Within rVV10, OsS2Br12 [C2/m, monoclinic] is found to have a maximum local spin moment of 1.215 μ_B.
Ga2SiO5 [Pnma, orthorhombic] (at a pressure of 3 GPa) was studied in r²SCAN, where its computed VBM–CBM gap equals 4.3 eV.
Within PBEsol, Na6FeS4 [P63mc] is found to have a density of states N(E) averaged over approximately EF ± 0.4 eV of 0.299 states/eV per atom, a DOS spin polarization near EF of -99.74 % and a maximum local spin moment of 3.145 μ_B.
Within HSE06, Mg4ZnHgAs4 [P3m1, trigonal] (-1.5% strain applied along the [0001] axis) is found to have a mean ε_trans of 0.317 %.
CrTiN2 [Pm, monoclinic] (constrained to the CrWN2 lattice) was studied in OFR2, where its magnetic moment per atom equals 0.0 μ_B/atom.
NiAg7 [I4/mmm, tetragonal] was studied in EAM (force field) (remark: without LO-TO splitting), where its top zone-centre optical mode equals 185 1/cm.
Within SevenNet-l3i5 (machine-learned potential), Ba2CaRu3O9 [R-3m, rhombohedral] is found to have a minimum optical phonon frequency ω_min at the Γ point (imaginary modes negative) of -186.5 1/cm.
TaIr3Al2 [P4/mmm] was studied in HSE12s+SOC, where its computed VBM–CBM gap equals 0.0 eV.
Within r²SCAN, USi3 [Pm-3m] (+1% biaxial strain in the (001) plane) (remark: without LO-TO splitting) is found to have a top zone-centre optical mode of 307 1/cm.
Within PET-OMat-S+D3(BJ) (machine-learned potential), YCr2AlO6 [R3, rhombohedral] (ordered R3 structure with 12% unlike-atom pairs) (remark: not the ground state) is found to have a V/N of 11 Å3/atom.
Within r²SCAN, IrNi5 [Cmmm] is found to have a magnetic moment per atom of 0.8 μ_B/atom.
Within PBEsol, CrPd12Zn3 [P4/mmm, tetragonal] is found to have a density of states N(E) averaged over approximately EF ± 0.4 eV of 0.987 states/eV per atom, a DOS spin polarization near EF of 13.76 %, a Voigt–Reuss–Hill shear modulus of 54.87 GPa, an aggregate Young's modulus Y (VRH) of 149.8 GPa, a c11 of 226.8 GPa and a c12 of 165.8 GPa.